- BeZn2STe2 in P63mc: SCAN (remark: doubtful: it includes the strain energy of another functional's geometry) ΔE$_{f}$ -0.6 eV atom⁻¹
- GaAl$_{2}$Sb$_{3}$ in #21: DFT-PBEsol atomic volume 29 A^3/atom
- HfZr2Ti3Nb3Ga3 in Cmm2: rVV10 (remark: doubtful: it includes the strain energy of another functional's geometry) ΔE$_{f}$ -0.2 eV atom⁻¹
- K2Li2SeTe in P4mm, +2.4% uniaxial strain along [110]: DFT-HSE06 computed electronic band gap 3.2 eV